## gaseous RuHF2, name: difluorohydridoruthenium
G0W0@ωB97X-D3(BJ)//ωB97X-D3(BJ) results
remark: not checked against measurements
ionisation energy of occupied level 1, counted from the highest, degenerate levels grouped: 10.6 eV
ionisation energy of occupied level 2, counted from the highest, degenerate levels grouped: 11.2 eV
ionisation energy of occupied level 3, counted from the highest, degenerate levels grouped: 11.4 eV
ionisation energy of occupied level 4, counted from the highest, degenerate levels grouped: 12.1 eV
ionisation energy of occupied level 5, counted from the highest, degenerate levels grouped: 13.3 eV
ionisation energy of occupied level 6, counted from the highest, degenerate levels grouped: 14.0 eV

## gaseous HfCp(OH), name: (cyclopentadienyl)(hydroxo)hafnium
G0W0@ωB97X-D3(BJ)//ωB97X-D3(BJ) results
remark: not checked against measurements; spin-contaminated
ionisation energy of occupied level 1, counted from the highest, degenerate levels grouped: 6.1 eV
ionisation energy of occupied level 2, counted from the highest, degenerate levels grouped: 9.2 eV
ionisation energy of occupied level 3, counted from the highest, degenerate levels grouped: 11.7 eV
ionisation energy of occupied level 4, counted from the highest, degenerate levels grouped: 13.3 eV
ionisation energy of occupied level 5, counted from the highest, degenerate levels grouped: 13.4 eV
ionisation energy of occupied level 6, counted from the highest, degenerate levels grouped: 13.9 eV